Calculated properties

rutile GeO2 in P42/mnm, +0.5% biaxial strain in the (001) plane
functional: PBE
calculated lowest direct band-gap energy E_dir: 1.581 eV
experiment: unstrained GeO2 (rutile, P42/mnm): band gap 4.68 eV